DFT results

Compound & Space group & Case & Functional & Remark & Result \\
\hline
B-Nb2O5 & - & interstitial molybdenum & G0W0 from r2SCAN + r2SCAN relaxation energies & a lower state may be missing; the guest may have taken a host atom's site; less sure for a partly filled d or f shell; an unsure finite-size correction; the host's gap is unsure; not converged with the cell's size; not checked against measurements & (+5/+6) defect level above the top of the valence band 2.15 eV \\
vacancy of P beside a vacancy of P across the layer in free-standing monolayer phosphorene & - & - & dielectric-dependent range-separated hybrid r2SCAN & such values missed their lab check & (−1/0) defect level above the top of the valence band 1.95 eV; (−1/0) defect level below the bottom of the conduction band 0.20 eV; (0/-1) transition level referenced to vacuum -3.81 eV \\
β-Ga2O3 & C2/m & Tc on Ga's site, on the Ga site with 6 O neighbours at a mean 2.00 Å, net spin 1 μB at charge +3 and 2 μB at charge +2, in a metastable form at charge +3 & DD-r2SCAN & - & (+2/+3) defect level above the top of the valence band 0.58 eV; (+2/+3) defect level below the bottom of the conduction band 4.96 eV \\
ferroelectric LiNbO3 & R3c & interstitial Ti & DFT-HSE06 & a lower state may be missing; less sure for a partly filled d or f shell; the host's gap is unsure; the guest may have taken a host atom's site; this method missed its lab check & (+3/+4) defect level above the top of the valence band 3.63 eV; (+3/+4) defect level below the bottom of the conduction band 1.60 eV; (+2/+3) defect level above the top of the valence band 4.31 eV; (+2/+3) defect level below the bottom of the conduction band 0.92 eV \\
sapphire (Al2O3) & - & aluminum-site ruthenium, net magnetization 1 μB (q = -4), 0 μB (q = -5) & HISS & one charge is never the lowest (negative U); an unsure charge correction; this method missed its lab check & (−5/−4) defect level above the top of the valence band 8.36 eV; (−5/−4) defect level below the bottom of the conduction band 1.09 eV \\
(CH3)_N in free-standing monolayer h-BN & - & - & rev-vdW-DF2 & the same atoms are lower as another defect; such values missed their lab check & (0/+2) defect level above the top of the valence band -1.47 eV; (+2/0) transition level referenced to vacuum -7.44 eV; (−2/0) defect level above the top of the valence band 4.93 eV; (0/-2) transition level referenced to vacuum -1.04 eV \\
cubic Y2O3 & Ia-3 & interstitial Zn & G0W0 from r2SCAN + r2SCAN relaxation energies & a lower state may be missing; the guest may have taken a host atom's site; a charge may not be stable; the host's gap may be too narrow; not converged with the cell's size; not checked against measurements & (−2/−1) defect level above the top of the valence band 5.29 eV \\
2H-MoSe2 & P63/mmc & molybdenum-site chromium & DFT-HSE06 & less sure for a partly filled d or f shell; this method missed its lab check & (−1/0) defect level above the top of the valence band 0.88 eV; (−1/0) defect level below the bottom of the conduction band 0.53 eV \\
2H-MoS2 & P63/mmc & interstitial sodium & HSE06 + a hydrogenic model with r2SCAN's band mass & a lower state may be missing; this method missed its lab check & (0/+1) defect level above the top of the valence band 1.36 eV; (0/+1) defect level below the bottom of the conduction band 0.09 eV \\
HfO2 & Pca21 & interstitial W & G0W0 from r2SCAN + r2SCAN relaxation energies & a lower state may be missing; spin-orbit coupling matters here, and is left out; less sure for a partly filled d or f shell; the host's gap may be too narrow; not converged with the cell's size; not checked against measurements & (+1/+2) defect level above the top of the valence band 3.82 eV; (0/+1) defect level above the top of the valence band 4.40 eV \\
an extra Mo atom in hydrogenated amorphous silicon, with 10% H & - & mean over cells' lowest sites & PBEsol on r2SCAN geometries & not checked against measurements; a learned potential made the glass; this method may prefer other sites; charge or spin leaves the guest in some cells & (+1/+2) defect level above the top of the valence band 0.27 eV \\
bixbyite In2O3 & Ia-3 & Cu on In's site, on the In site with 6 O neighbours at a mean 2.19 Å, net spin 2 μB at charge 0 and 1 μB at charge -1, in a metastable form at charge 0 & DFT-HSE06 & - & (−1/0) defect level above the top of the valence band 1.41 eV; (−1/0) defect level below the bottom of the conduction band 1.20 eV \\